First-principles data

We ran r2SCAN meta-GGA on Cr at the coincidence interface of Rh(111) with Al-terminated α-Al2O3(0001) (substituting on the most open Rh site, one solute atom per 0.75 nm², matched at 3:1 surface cells, rotated by 30°, Al2O3 strained by -2.2% and -2.2%) (remark: not checked against measurements; an idealized interface, with no sites tried inside the Al2O3; the cell's two interfaces act on each other across the thin layer; the host has moments that may be an artifact) and found that its segregation energy from a substitutional site in bulk Rh (negative if bound) is -0.20 eV.